Calculated properties

cubic boron nitride, As interstitial / r2SCAN meta-GGA (remark: the spin is unsure; a lower state may be missing; the guest may have taken a host atom's site) / unpaired-spin count for q = +3 0.0 / unpaired-spin count for q = +1 0.0 / unpaired-spin count for q = 0 1 / unpaired-spin count for q = -1 0.0 / on-site magnetic moment of As in the 0 charge state, integrated over the PAW sphere 0.02 Bohr magnetons